Calculated properties

Within DD-RSH-CAM, Hf incorporated on the Si sublattice (Hf_Si) in 3C-SiC (No. 216) is found to have a r_min(Hf–C), charge state q = 0 of 2.10 Å and a Δr(Hf) from the lattice site, q = 0 of 0.01 Å.